Computed values

| compound | method | nearest surface Ir distance from adsorbate C [angstrom] | C-C bond length of the adsorbed species [angstrom] | d_C–H of the adsorbed species [angstrom] |
|---|---|---|---|---|
| CHC/Ir(211) | rev-vdW-DF2 | 2.04 | 1.45 | 1.10 |